Simulation summary

Sc3AgS (space group Pnma) by DFT (r2SCAN) => ε2 at 3 eV excluding the intraband (Drude) term 8.4, ε2 at 5 eV excluding the intraband (Drude) term 6.7